Relaxed structures from a DFT study of interstitial O near the interface of amorphous Al2O3 on amorphous SiO2

They can include metastable forms and reference structures, such as a clean host or a free molecule. Learned potentials proposed many of the starting structures, and made any amorphous part.

A periodic cell (Al52O149Si35), relaxed in HSE06:
236
Lattice="11 0 0 0 11 0 0 0 24.3453" pbc="T T T"
Al 2.37 8.485 0.048
Al 5.324 1.055 0.128
Al 2.5 2.982 0.129
O 2.882 6.393 0.21
Si 7.082 7.455 0.228
O 4.176 8.761 0.344
O 1.052 2.019 0.368
Si 8.891 5.225 0.393
O 4.058 2.224 0.509
Al 6.011 4.861 0.582
O 2.382 10.346 0.612
Al 0.887 0.281 0.785
Al 10.509 2.894 0.773
O 9.363 1.656 0.931
O 7.666 4.404 1.155
O 6.051 6.582 1.18
Al 9.814 7.823 1.151
O 8.056 8.36 1.2
Al 3.847 10.052 1.628
O 5.11 0.274 1.741
O 2.668 3.829 1.73
O 9.496 6.11 1.651
O 1.865 8.064 1.698
Al 2.387 6.386 1.938
O 5.453 4.15 2.074
Al 4.167 3.01 2.175
Al 8.475 1.303 2.332
O 10.92 3.662 2.318
O 10.477 8.636 2.487
O 0.643 10.958 2.533
O 7.463 10.899 2.654
Al 7.352 9.171 2.754
O 1.154 5.634 2.944
Al 5.433 6.819 2.923
O 5.757 8.52 2.889
Al 1.286 9.297 2.864
Al 7.125 4.151 2.983
Al 10.314 5.23 2.975
O 7.111 2.32 3.084
Al 1.527 3.777 3.112
O 3.692 6.471 3.19
O 3.086 9.936 3.191
Al 5.92 0.924 3.274
O 9.659 1.529 3.581
O 4.421 2.094 3.644
O 8.8 4.299 3.749
O 1.678 2.105 3.789
Al 0.293 1.06 3.927
O 6.413 5.656 3.925
O 8.288 8.503 4.062
Al 10.13 8.101 4.151
O 10.024 6.361 4.297
O 2.674 4.147 4.435
O 0.917 8.623 4.445
Al 3.831 10.356 4.734
O 5.547 10.933 4.707
Al 3.022 5.809 4.788
Al 3.111 2.413 4.971
Al 9.052 2.509 4.959
Al 9.023 5.272 5.371
O 0.093 0.128 5.492
O 10.699 2.909 5.484
O 2.881 0.616 5.555
O 3.372 8.88 5.635
O 8.358 1.042 5.707
Al 7.668 8.244 5.741
O 4.399 5.603 5.793
Al 6.162 5.942 5.791
O 9.816 8.72 5.873
O 8.218 3.714 6.023
O 5.925 7.735 6.03
Al 1.596 8.333 6.032
O 7.951 6.496 6.056
O 2 6.587 6.113
Al 9.407 10.706 6.207
Al 6.59 0.221 6.294
O 7.816 9.847 6.426
Al 1.513 0.192 6.578
O 3.459 3.006 6.685
O 10.254 5.328 6.683
O 10.773 8.018 6.657
Al 4.62 8.62 6.821
O 6.193 1.753 6.989
Al 10.883 3.732 6.968
O 6.096 4.685 7.133
Al 7.042 3.193 7.21
O 5.487 10.083 7.195
Al 4.341 4.508 7.279
O 1.662 9.621 7.426
O 1.417 4.13 7.709
O 1.3 1.443 7.783
Al 1.835 5.827 7.755
Al 9.941 6.728 7.759
O 9.843 10.936 7.959
Al 2.532 2.806 8.3
O 10.005 2.93 8.332
O 3.49 5.765 8.336
O 8.892 8.094 8.46
O 3.997 8.699 8.506
Al 10.726 1.34 8.629
O 0.537 6.718 8.576
O 8.798 5.665 8.796
Al 5.681 9.587 8.917
O 7.366 3.32 9.006
O 4.228 3.547 9.01
Al 2.457 9.372 9.034
Al 8.892 9.782 8.99
O 7.281 10.373 9.254
Al 8.978 3.992 9.369
Al 7.84 7.038 9.399
O 6.28 7.882 9.577
O 5.039 0.011 9.776
Al 5.818 3.583 9.857
O 1.916 2.642 10.003
O 2.463 10.781 10.078
Al 3.72 5.272 10.154
O 10.931 0.911 10.312
O 1.839 5.341 10.332
Al 0.781 6.761 10.331
O 1.937 8.153 10.314
O 5.601 5.219 10.418
Al 6.662 0.562 10.513
O 9.569 9.785 10.596
O 8.317 1.085 10.931
Al 1.688 1.155 10.944
O 9.841 4.041 10.881
O 5.933 2.322 11.115
O 7.829 6.686 11.114
O 4.049 6.837 11.101
Si 9.66 0.254 11.207
Al 5.902 6.915 11.176
O 10.382 7.147 11.216
Al 4.069 10.719 11.199
Al 1.581 3.852 11.379
Si 2.96 7.911 11.634
O 3.377 4.025 11.766
O 3.675 9.246 12.001
O 5.842 10.84 11.975
Si 9.097 6.966 12.144
O 3.17 0.917 12.154
O 7.627 3.887 12.175
O 0.984 2.223 12.287
Si 9.209 4.168 12.37
Si 6.472 2.887 12.599
O 10.178 0.442 12.727
O 0.931 4.79 12.726
O 2 7.225 12.719
O 6.076 7.715 12.745
O 9.279 5.629 13.032
O 8.64 8.146 13.146
Si 10.768 1.844 13.327
O 9.715 3.035 13.371
O 5.386 3.805 13.371
Si 3.776 3.954 13.35
Si 6.157 0.175 13.525
O 6.905 1.624 13.514
Si 1.681 5.881 13.606
Si 3.324 1.042 13.79
Si 7.135 8.341 13.773
O 3.212 2.622 14.104
O 3.128 5.248 14.09
O 6.991 9.948 14.104
O 4.734 0.413 14.253
O 2.199 0.167 14.528
O 0.732 6.388 14.79
O 0.119 1.606 14.871
O 7.04 7.668 15.239
Si 1.092 0.582 15.633
Si 0.01 6.5 16.209
O 0.317 10.307 16.186
O 9.829 5.41 16.43
O 10.355 7.962 16.448
O 1.816 1.332 16.836
Si 6.877 7.813 16.831
O 5.405 7.29 17.247
O 1.16 6.281 17.307
Si 10.703 9.299 17.279
O 7.117 9.389 17.274
O 7.801 6.691 17.539
O 8.173 1.163 17.597
O 1.741 3.757 17.705
Si 8.853 5.492 17.73
O 8.207 3.988 17.923
O 3.221 8.344 17.934
O 9.456 9.957 18.04
Si 1.883 2.229 18.148
Si 7.973 10.563 18.057
Si 1.883 5.25 18.288
O 3.435 5.711 18.318
Si 4.233 7.131 18.309
O 0.716 8.956 18.473
Si 8.028 2.502 18.574
O 3.317 1.998 18.86
O 9.754 6.038 18.967
Si 2.212 8.996 19.005
O 0.766 1.725 19.231
O 6.545 2.267 19.216
O 2.619 10.513 19.277
O 7.278 10.74 19.522
O 1.121 5.244 19.726
O 9.073 2.44 19.835
Si 3.341 0.784 19.932
O 4.747 7.303 19.855
Si 6.353 0.933 20.138
O 4.844 0.402 20.229
Si 10.669 5.746 20.268
O 2.349 8.111 20.352
Si 0.818 1.414 20.835
O 9.73 4.716 21.073
Si 3.689 7.555 21.062
O 2.405 1.239 21.202
Si 9.588 3.145 21.215
O 10.996 0.135 21.348
O 10.964 6.882 21.342
O 6.673 1.311 21.643
O 0.085 2.635 21.587
O 3.412 6.243 21.938
O 4.281 8.699 22.034
O 9.913 9.01 22.155
O 8.568 2.848 22.425
Si 10.994 7.883 22.591
Si 10.12 10.539 22.589
O 8.685 0.242 22.773
Si 7.727 1.53 22.832
O 1.491 8.375 22.939
O 2.484 4.132 23.234
Si 3.433 5.418 23.32
Si 5.029 9.207 23.335
O 5.105 10.775 23.371
O 6.43 8.401 23.484
O 4.955 4.939 23.618
O 7.945 6.26 23.866
O 10.444 7.319 24.006
O 10.845 10.527 24.017
O 6.846 1.781 24.163
O 10.005 4.28 24.173

A periodic cell (Al52O149Si35), relaxed in HSE06:
236
Lattice="11 0 0 0 11 0 0 0 24.3453" pbc="T T T"
Al 2.351 8.415 0.038
Al 5.308 1.05 0.126
Al 2.461 2.963 0.162
O 2.861 6.358 0.211
Si 7.062 7.428 0.214
O 4.15 8.734 0.325
O 1.016 1.993 0.383
Si 8.862 5.181 0.417
O 4.032 2.211 0.53
Al 5.976 4.836 0.592
O 2.334 10.299 0.607
Al 0.846 0.25 0.756
Al 10.482 2.844 0.86
Al 9.79 7.792 1.133
O 9.406 1.572 1.18
O 7.624 4.382 1.165
O 6.022 6.566 1.166
O 8.033 8.344 1.182
O 9.508 6.084 1.639
Al 3.816 10.03 1.596
O 5.095 0.236 1.726
O 1.836 8.001 1.684
O 2.6 3.784 1.777
Al 2.357 6.323 1.948
O 5.412 4.146 2.09
Al 4.125 3.012 2.196
O 10.883 3.597 2.402
O 10.466 8.62 2.456
O 0.598 10.916 2.505
Al 8.47 1.302 2.564
Al 7.33 9.151 2.739
Al 1.256 9.242 2.825
O 7.437 10.887 2.754
Al 5.394 6.81 2.905
O 5.731 8.509 2.874
Al 7.106 4.15 3.013
Al 10.285 5.203 3.005
O 1.138 5.585 2.976
O 7.062 2.311 3.121
Al 1.474 3.74 3.224
O 3.659 6.458 3.196
O 3.034 9.904 3.155
Al 5.869 0.909 3.259
O 4.393 2.053 3.634
O 8.745 4.418 3.714
Al 0.321 0.93 3.921
O 1.652 2.048 3.868
O 6.35 5.665 3.922
O 9.583 1.393 3.95
O 8.296 8.447 4.002
Al 10.124 8.093 4.127
O 10.082 6.375 4.31
O 0.903 8.583 4.421
O 2.732 4.119 4.45
Al 3.769 10.296 4.692
O 5.462 10.863 4.664
Al 3.01 5.804 4.812
Al 3.136 2.386 4.994
Al 9.381 2.526 5.305
O 10.887 3.399 5.353
Al 9.081 5.31 5.371
O 0.249 10.994 5.464
O 2.962 0.594 5.592
O 3.372 8.846 5.632
Al 7.718 8.312 5.697
O 4.394 5.7 5.836
Al 6.182 5.988 5.757
O 9.779 8.741 5.881
O 8.338 3.744 6.039
O 7.955 6.531 6.002
O 5.976 7.799 6.046
Al 1.567 8.339 6.026
O 7.878 10.129 6.046
Al 6.391 0.096 6.217
O 1.993 6.609 6.153
Al 9.595 10.662 6.33
Al 1.594 0.188 6.612
O 6.501 1.728 6.609
O 9.45 1.406 6.665
O 3.53 2.987 6.698
O 10.248 5.464 6.746
O 10.742 8.07 6.681
Al 4.598 8.567 6.844
Al 10.988 3.931 7.002
O 6.122 4.654 7.038
Al 7.118 3.208 7.154
O 5.517 10.017 7.238
Al 4.367 4.546 7.29
O 1.707 9.605 7.426
O 1.255 1.507 7.702
O 1.545 4.236 7.697
Al 1.904 5.931 7.842
Al 9.93 6.796 7.825
O 10.018 10.588 8.073
Al 10.499 1.362 8.308
Al 2.526 2.824 8.264
O 10.14 3.138 8.374
O 3.579 5.849 8.367
O 8.798 8.101 8.462
O 3.994 8.712 8.532
O 0.544 6.799 8.618
O 8.757 5.695 8.821
O 7.38 3.308 8.956
O 4.294 3.601 8.991
Al 2.443 9.377 9.048
Al 5.681 9.568 8.974
Al 8.924 9.721 9.131
O 7.298 10.351 9.271
Al 8.997 4.032 9.372
Al 7.774 7.023 9.414
O 6.24 7.894 9.617
O 5.05 0.058 9.745
Al 5.861 3.625 9.86
O 1.986 2.696 9.965
O 2.445 10.824 10.032
O 10.855 1.02 10.134
Al 3.767 5.308 10.165
O 1.871 5.388 10.29
O 1.952 8.18 10.346
O 5.658 5.263 10.427
Al 0.791 6.795 10.377
Al 6.671 0.588 10.505
O 9.554 9.838 10.729
Al 1.598 1.208 10.816
O 8.306 1.173 10.853
O 9.796 4.124 10.909
Si 9.671 0.376 11.135
O 5.945 2.371 11.12
O 7.83 6.758 11.143
O 4.065 6.851 11.147
Al 5.908 6.947 11.232
O 10.386 7.21 11.238
Al 4.043 10.791 11.159
Al 1.617 3.893 11.341
Si 2.987 7.951 11.653
O 3.406 4.081 11.751
O 3.712 9.296 11.953
O 5.844 10.879 11.956
O 3.128 0.96 12.111
O 0.966 2.303 12.196
O 7.61 3.949 12.239
Si 9.1 7.042 12.169
Si 9.191 4.249 12.4
Si 6.47 2.918 12.616
O 10.187 0.569 12.654
O 0.958 4.867 12.667
O 2.029 7.293 12.758
O 6.066 7.743 12.791
O 9.275 5.708 13.062
O 8.633 8.214 13.172
Si 10.786 1.94 13.286
Si 3.765 3.978 13.346
O 9.743 3.136 13.399
O 5.367 3.802 13.403
Si 6.142 0.21 13.511
O 6.92 1.644 13.507
Si 1.693 5.923 13.601
Si 3.29 1.071 13.74
Si 7.13 8.383 13.805
O 3.152 2.65 14.066
O 3.127 5.272 14.092
O 6.95 9.985 14.128
O 4.712 0.475 14.212
O 2.191 0.168 14.49
O 0.155 1.657 14.818
O 0.726 6.391 14.784
O 7.049 7.694 15.262
Si 1.083 0.596 15.588
O 0.273 10.338 16.137
Si 10.994 6.509 16.198
O 9.806 5.425 16.415
O 10.345 7.976 16.42
O 1.809 1.322 16.806
Si 6.866 7.82 16.851
O 5.398 7.273 17.25
Si 10.689 9.321 17.241
O 1.133 6.282 17.306
O 7.089 9.396 17.298
O 8.155 1.17 17.583
O 7.796 6.704 17.558
O 1.707 3.75 17.675
Si 8.839 5.494 17.722
O 8.186 3.993 17.901
O 3.207 8.318 17.916
O 9.443 9.967 18.016
Si 1.859 2.221 18.117
Si 7.961 10.573 18.054
Si 1.86 5.237 18.27
O 3.416 5.687 18.291
Si 4.216 7.106 18.3
O 0.709 8.973 18.427
Si 8.006 2.51 18.556
O 3.29 1.999 18.84
O 9.747 6.015 18.962
Si 2.199 8.986 18.977
O 0.739 1.712 19.194
O 6.52 2.276 19.192
O 2.615 10.502 19.238
O 7.278 10.76 19.524
O 1.113 5.223 19.716
O 9.047 2.452 19.821
Si 3.318 0.776 19.901
O 4.715 7.269 19.85
Si 6.327 0.944 20.115
O 4.824 0.399 20.195
Si 10.663 5.731 20.262
O 2.325 8.106 20.331
Si 0.788 1.398 20.798
O 9.726 4.711 21.084
Si 3.657 7.538 21.054
O 2.372 1.211 21.169
Si 9.572 3.139 21.205
O 10.945 0.124 21.291
O 10.959 6.877 21.322
O 6.622 1.334 21.623
O 0.068 2.619 21.561
O 3.378 6.23 21.942
O 4.261 8.686 22.016
O 9.888 8.997 22.125
O 8.552 2.834 22.414
Si 10.08 10.533 22.542
Si 10.976 7.878 22.571
O 8.646 0.238 22.744
Si 7.686 1.526 22.801
O 1.476 8.359 22.923
O 2.465 4.1 23.25
Si 3.413 5.387 23.315
Si 5.008 9.188 23.321
O 5.087 10.757 23.374
O 6.406 8.372 23.468
O 4.937 4.914 23.612
O 7.941 6.231 23.874
O 10.427 7.317 23.984
O 10.81 10.541 23.964
O 6.832 1.774 24.147
O 9.961 4.195 24.227

A periodic cell (Al52O149Si35, charge -1, net moment 1 μB), relaxed in HSE06:
236
Lattice="11 0 0 0 11 0 0 0 24.3453" pbc="T T T"
Al 2.28 8.882 0.026
Al 5.385 1.056 0.127
Al 2.567 2.993 0.092
O 4.056 8.801 0.129
O 1.071 2.083 0.3
Si 7.105 7.462 0.274
O 4.131 2.238 0.412
Si 8.883 5.234 0.43
O 3.079 6.192 0.393
Al 6.013 4.897 0.695
O 2.488 10.539 0.703
Al 0.938 0.392 0.85
Al 10.553 2.939 0.775
O 9.447 1.661 0.944
O 7.681 4.403 1.194
O 8.073 8.421 1.218
O 6.173 6.6 1.335
Al 9.838 7.851 1.259
O 1.948 8.198 1.644
O 2.713 3.664 1.75
O 9.511 6.122 1.667
Al 4.078 9.918 1.725
O 5.146 0.393 1.776
Al 2.531 6.553 1.993
O 5.474 4.064 2.11
Al 4.221 2.882 2.15
Al 8.499 1.314 2.317
O 10.994 3.69 2.323
O 5.421 8.816 2.32
O 0.658 0.025 2.57
O 10.551 8.578 2.618
Al 7.113 9.251 2.605
O 7.498 10.911 2.685
Al 10.379 5.24 2.943
O 1.266 5.691 2.908
Al 1.38 9.401 2.874
Al 7.112 4.151 3.044
Al 1.616 3.818 3.106
Al 5.646 7.082 3.109
O 7.161 2.319 3.157
O 3.135 10.018 3.228
Al 5.947 0.952 3.345
O 3.825 6.652 3.301
O 9.66 1.532 3.573
O 4.444 2.079 3.707
O 8.831 4.28 3.735
O 1.671 2.168 3.882
O 7.088 8.1 3.912
Al 0.285 1.123 4
O 6.4 5.575 4.028
O 10.042 6.329 4.255
Al 10.502 7.999 4.341
O 2.743 4.194 4.437
O 1.158 8.646 4.441
O 5.576 10.893 4.736
Al 3.113 5.851 4.792
Al 3.84 10.38 4.796
Al 8.957 2.45 4.935
Al 3.126 2.437 4.998
O 9.296 9.026 5.078
Al 8.995 5.252 5.307
O 0.104 0.069 5.47
O 10.615 2.733 5.544
O 2.882 0.624 5.613
O 8.241 0.93 5.598
Al 7.614 8.275 5.65
O 3.42 8.877 5.687
O 4.416 5.606 5.872
Al 6.191 5.918 5.873
O 8.149 3.684 5.989
Al 9.345 10.607 6.034
O 8.026 6.529 6.065
O 2.014 6.584 6.113
Al 1.671 8.337 6.069
O 5.938 7.665 6.254
O 10.753 7.832 6.32
Al 6.588 0.188 6.36
Al 1.48 0.175 6.579
O 10.239 5.255 6.61
O 3.456 3.014 6.715
O 7.781 9.781 6.675
Al 10.845 3.671 6.947
Al 4.618 8.586 6.899
O 6.215 1.723 7.067
Al 7.032 3.183 7.246
O 6.094 4.675 7.22
O 5.402 10.104 7.218
Al 4.326 4.516 7.323
O 1.609 9.586 7.44
Al 9.86 6.717 7.598
O 1.374 4.103 7.689
Al 1.782 5.802 7.728
O 1.276 1.428 7.786
O 9.81 10.943 7.823
Al 2.498 2.798 8.3
O 9.96 2.921 8.328
O 3.424 5.755 8.361
O 8.917 8.075 8.406
O 0.461 6.707 8.502
Al 10.663 1.31 8.555
O 3.959 8.699 8.569
O 8.776 5.658 8.752
Al 8.773 9.803 8.775
Al 5.632 9.616 8.936
O 7.354 3.315 9.045
O 4.195 3.553 9.039
Al 2.402 9.358 9.051
O 7.209 10.416 9.251
Al 8.962 4.004 9.362
Al 7.857 7.059 9.373
O 6.282 7.901 9.582
O 4.972 0.041 9.784
Al 5.795 3.595 9.864
O 1.885 2.647 10.006
O 2.396 10.77 10.084
O 10.871 0.918 10.249
Al 3.669 5.262 10.164
O 1.766 5.341 10.335
Al 0.701 6.755 10.254
O 1.872 8.132 10.31
O 5.56 5.222 10.433
O 9.486 9.8 10.417
Al 6.606 0.583 10.509
O 8.258 1.096 10.935
Al 1.617 1.153 10.912
O 9.808 4.049 10.886
Si 9.594 0.225 11.109
O 5.885 2.33 11.126
O 7.813 6.666 11.09
O 4.008 6.836 11.091
Al 5.878 6.917 11.148
O 10.357 7.144 11.218
Al 4.007 10.717 11.195
Al 1.523 3.851 11.378
Si 2.906 7.894 11.624
O 3.324 4.036 11.772
O 3.616 9.237 11.985
O 5.792 10.835 11.97
O 3.121 0.919 12.146
Si 9.068 6.951 12.131
O 7.582 3.891 12.198
O 0.919 2.198 12.267
Si 9.168 4.155 12.372
O 10.132 0.383 12.64
Si 6.429 2.883 12.606
O 1.982 7.22 12.745
O 6.053 7.695 12.736
O 0.898 4.767 12.753
O 9.248 5.618 13.033
O 8.614 8.141 13.125
Si 10.693 1.78 13.277
O 9.662 2.993 13.35
O 5.336 3.789 13.384
Si 3.728 3.947 13.353
Si 6.113 0.166 13.516
O 6.863 1.615 13.518
Si 1.65 5.873 13.612
Si 3.28 1.036 13.775
Si 7.111 8.331 13.758
O 3.156 2.613 14.1
O 3.093 5.237 14.109
O 6.945 9.936 14.096
O 4.691 0.41 14.247
O 2.165 0.148 14.514
O 0.025 1.509 14.823
O 0.705 6.388 14.798
O 7.05 7.662 15.233
Si 1.05 0.559 15.608
Si 0.014 6.492 16.229
O 0.336 10.276 16.219
O 9.841 5.399 16.465
O 10.359 7.949 16.495
O 1.763 1.369 16.779
Si 6.89 7.806 16.825
O 5.416 7.276 17.229
O 1.177 6.27 17.31
Si 10.725 9.282 17.323
O 7.143 9.382 17.271
O 7.81 6.688 17.547
O 8.2 1.159 17.61
O 1.715 3.744 17.745
Si 8.871 5.502 17.767
O 3.235 8.301 17.937
O 8.237 3.993 17.964
Si 1.878 2.202 18.127
O 9.477 9.949 18.075
Si 7.993 10.555 18.066
Si 1.888 5.241 18.302
O 3.449 5.667 18.288
Si 4.251 7.086 18.299
O 0.745 8.947 18.514
Si 8.07 2.497 18.596
O 3.332 1.949 18.792
O 9.77 6.077 18.996
Si 2.252 8.961 19.029
O 0.792 1.661 19.218
O 6.595 2.271 19.251
O 2.691 10.471 19.293
O 7.292 10.727 19.523
O 1.135 5.276 19.744
O 9.129 2.417 19.84
O 4.781 7.216 19.834
Si 3.382 0.777 19.911
Si 6.406 0.934 20.17
O 4.886 0.454 20.254
Si 10.682 5.763 20.303
O 2.402 8.063 20.362
Si 0.869 1.423 20.835
O 9.727 4.711 21.059
Si 3.776 7.561 21.07
O 2.457 1.253 21.175
Si 9.64 3.138 21.215
O 0.052 0.167 21.398
O 10.972 6.855 21.423
O 0.163 2.682 21.542
O 6.784 1.276 21.664
O 4.439 8.809 21.846
O 3.53 6.345 22.069
O 9.976 9.03 22.171
O 8.662 2.808 22.442
Si 0.028 7.893 22.647
Si 10.211 10.542 22.647
O 8.777 0.222 22.868
Si 7.811 1.505 22.879
O 1.534 8.406 22.922
O 2.632 4.136 23.187
Si 5.054 9.214 23.257
Si 3.575 5.42 23.4
O 5.252 10.769 23.367
O 6.405 8.344 23.512
O 5.125 4.967 23.614
O 7.988 6.295 23.898
O 0.002 10.512 24.048
O 10.495 7.423 24.093
O 6.937 1.754 24.204
O 10.008 4.311 24.188

A periodic cell (Al52O149Si35, charge -1, net moment 1 μB), relaxed in HSE06:
236
Lattice="11 0 0 0 11 0 0 0 24.3453" pbc="T T T"
Al 2.349 8.716 0.024
Al 5.347 0.985 0.139
Al 2.538 2.894 0.069
O 2.878 6.197 0.158
Si 7.183 7.477 0.151
O 4.174 8.678 0.247
O 1.045 1.989 0.319
Si 8.929 5.223 0.413
O 4.119 2.194 0.492
Al 6.007 4.856 0.532
O 2.522 10.402 0.643
Al 0.981 0.265 0.774
Al 10.529 2.868 0.822
O 9.435 1.611 1.15
O 7.658 4.422 1.102
O 6.126 6.601 1.073
Al 9.867 7.819 1.249
O 8.107 8.399 1.162
O 1.843 8.086 1.612
O 5.18 0.194 1.732
O 2.606 3.696 1.661
O 9.54 6.102 1.667
Al 2.346 6.394 1.796
Al 4.101 9.799 1.752
O 5.426 4.193 2.03
Al 4.155 3.033 2.161
O 10.905 3.632 2.371
Al 8.477 1.396 2.538
O 0.678 10.932 2.501
O 10.515 8.626 2.606
O 5.644 8.656 2.606
Al 5.443 6.889 2.742
Al 7.346 9.218 2.712
O 7.499 10.945 2.776
O 1.225 5.597 2.896
O 3.728 6.529 2.949
Al 1.294 9.235 2.922
Al 7.107 4.217 2.981
Al 10.303 5.21 3.04
O 7.05 2.372 3.075
Al 1.538 3.763 3.098
O 3.095 9.824 3.205
Al 5.901 0.928 3.263
O 4.415 2.017 3.564
O 8.721 4.476 3.705
O 6.31 5.777 3.835
Al 0.283 0.99 3.856
O 9.595 1.56 3.903
O 1.586 2.15 3.922
O 8.204 8.411 3.961
O 2.969 4.086 4.175
O 10.156 6.381 4.333
Al 10.151 8.126 4.32
Al 3.141 5.782 4.476
O 0.959 8.634 4.568
Al 3.793 10.306 4.744
O 5.482 10.853 4.658
Al 3.18 2.413 4.914
Al 9.387 2.591 5.343
O 0.191 0.072 5.361
O 10.78 3.659 5.404
Al 9.12 5.343 5.403
O 1.894 6.607 5.44
O 2.981 0.67 5.525
O 4.322 5.851 5.73
Al 6.17 6.101 5.699
Al 7.857 8.355 5.734
O 3.486 8.857 5.706
O 7.921 6.522 5.909
O 9.718 8.717 5.957
O 8.327 3.79 6.088
Al 1.775 8.338 6.141
O 7.837 10.188 6.073
Al 6.374 0.127 6.245
O 6.044 7.872 6.183
Al 9.605 10.552 6.314
Al 1.535 0.354 6.475
O 6.426 1.794 6.504
O 9.45 1.395 6.625
O 3.481 3.106 6.625
O 10.221 5.699 6.843
O 6.039 4.71 6.903
Al 4.655 8.617 6.966
Al 7.013 3.267 7.103
Al 10.971 4.142 7.068
Al 4.298 4.69 7.186
O 1.659 9.85 7.254
O 5.468 10.139 7.341
O 1.173 1.681 7.567
O 1.565 4.423 7.698
O 1.674 7.61 7.783
Al 2.463 2.92 8.147
O 9.981 10.617 8.082
Al 10.419 1.435 8.2
Al 9.777 6.622 8.207
O 3.69 5.97 8.303
O 10.077 3.246 8.376
Al 1.837 6.002 8.473
O 8.812 8.065 8.648
O 3.97 8.817 8.638
Al 2.199 9.083 8.815
O 7.245 3.253 8.917
O 8.428 5.634 8.878
O 4.322 3.703 9.007
Al 5.625 9.642 9.085
O 0.113 6.261 9.244
Al 8.896 9.76 9.152
O 7.263 10.389 9.268
Al 8.832 3.977 9.41
Al 7.631 7.051 9.528
O 6.155 7.96 9.759
O 2.041 2.655 9.859
O 2.175 10.656 9.852
O 5.044 0.089 10.01
O 10.8 1.149 10.039
Al 5.834 3.577 9.951
Al 3.988 5.402 10.003
O 2.154 5.336 10.149
O 5.778 5.274 10.479
O 1.881 7.968 10.495
Al 6.74 0.577 10.587
O 8.317 1.402 10.647
Al 1.476 1.201 10.661
O 9.5 9.999 10.749
Al 0.664 6.605 10.871
Al 3.621 10.661 10.876
O 9.466 4.196 11.001
Si 9.612 0.552 11.052
Al 1.782 3.894 11.199
O 4.108 6.788 11.227
O 5.943 2.388 11.303
O 7.815 6.907 11.267
Al 5.913 6.997 11.401
O 10.395 7.493 11.613
Si 3.021 7.902 11.691
O 3.775 9.27 11.843
O 3.415 3.935 11.853
O 2.8 0.801 11.957
O 6.631 10.634 12.028
O 0.924 2.513 12.077
O 0.977 5.309 12.241
Si 9.034 7.205 12.354
Si 9.037 4.351 12.539
O 10.116 0.805 12.567
O 7.488 3.978 12.666
Si 6.373 2.876 12.85
O 2.277 7.38 13.036
O 5.992 7.67 13.016
Si 10.812 2.11 13.219
O 9.173 5.816 13.174
Si 3.638 3.782 13.437
O 8.522 8.346 13.361
Si 6.242 0.087 13.488
O 9.866 3.358 13.491
Si 3.175 0.857 13.562
Si 1.665 5.978 13.585
O 4.649 0.299 13.709
O 6.846 1.595 13.717
O 5.223 3.689 13.656
O 3.039 2.393 14.033
Si 7.031 8.373 14.017
O 2.833 4.999 14.158
O 2.172 10.955 14.445
O 6.712 9.914 14.478
O 0.28 1.677 14.692
O 0.582 6.282 14.717
O 7.113 7.586 15.425
Si 1.087 0.546 15.497
O 0.149 10.39 16.081
Si 10.958 6.454 16.188
O 10.417 7.958 16.423
O 9.728 5.442 16.473
O 1.856 1.23 16.725
Si 6.847 7.748 16.99
O 1.125 6.144 17.247
Si 10.685 9.337 17.211
O 5.374 7.147 17.266
O 7.021 9.328 17.442
O 8.151 1.12 17.632
O 1.612 3.618 17.706
Si 8.84 5.48 17.834
O 7.771 6.675 17.77
O 3.121 8.113 17.838
O 8.226 3.959 17.987
O 9.413 9.892 18.011
Si 1.855 2.079 18.073
Si 7.943 10.521 18.113
Si 1.827 5.116 18.255
O 3.398 5.519 18.259
Si 4.167 6.955 18.277
O 0.754 9.091 18.382
Si 8.041 2.464 18.608
O 3.287 1.927 18.816
Si 2.246 8.934 18.906
O 9.792 5.996 19.044
O 0.753 1.465 19.118
O 2.888 10.382 19.083
O 6.561 2.263 19.258
O 7.312 10.737 19.6
O 1.132 5.179 19.724
O 4.658 7.185 19.812
Si 3.383 0.689 19.858
O 9.098 2.371 19.855
Si 6.391 0.941 20.199
O 4.877 0.453 20.3
Si 10.704 5.666 20.339
O 2.315 8.115 20.302
Si 0.804 1.267 20.741
Si 3.638 7.516 21.035
O 2.369 0.991 21.104
O 9.75 4.625 21.121
Si 9.677 3.043 21.226
O 10.864 0.107 21.323
O 0.225 2.599 21.429
O 0.032 6.756 21.454
O 6.765 1.33 21.682
O 3.356 6.204 21.9
O 4.326 8.66 21.943
O 9.966 8.919 22.172
O 8.791 2.635 22.504
Si 0.073 7.833 22.647
Si 10.122 10.452 22.618
O 8.658 0.06 22.903
Si 7.795 1.421 22.905
O 1.572 8.386 22.89
O 2.595 3.978 23.111
Si 3.459 5.323 23.252
Si 5.053 9.16 23.267
O 5.149 10.728 23.334
O 6.479 8.389 23.411
O 5.02 4.931 23.512
O 8.094 6.304 23.828
O 10.96 10.492 23.984
O 10.586 7.374 24.113
O 6.896 1.704 24.205
O 10.028 4.246 24.209
